Calculated properties

formula	case	method	remark	mean electron affinity χ of the two faces, referenced to the bulk conduction band minimum [eV]
isolated slab with 8 metal-atom layers built from bulk P21/c HfO₂ in the (011) orientation	with 5 H2O taken up on each face per 37 Å² cell	r2SCAN+rVV10	not checked against measurements; some molecules are loosely bound and turn easily; sensitive to the arrangement of H; the k-mesh can miss a band edge	0.90
a free-standing (100) film of 6 cation layers cut from non-polar orthorhombic (Pbcn) ZrO2	indexed on a 5.0 × 5.6 × 5.2 Å cell, at +3% biaxial strain, bare	r2SCAN+rVV10	not checked against measurements; the Pbcn crystal isn't quite a minimum; the k-mesh can miss a band edge	3.02
polar o-phase (Pca21) Hf₀.₅Zr₀.₅O₂ (110) film with 8 layers of metal ions and vacuum on both sides	polar axis c, Hf and Zr in alternate planes, with 1 HCl taken up on each face per 37 Å² cell	r2SCAN+rVV10	not checked against measurements; sensitive to the arrangement of H; the k-mesh can miss a band edge	3.54